Computed values

compound & space group & theory & mean distance from the S site to its 3 nearest neighbours [Å] \\
\hline
niobium(IV) sulfide (NbS2) & #12 & r2SCAN+D3(BJ) & 2.473 \\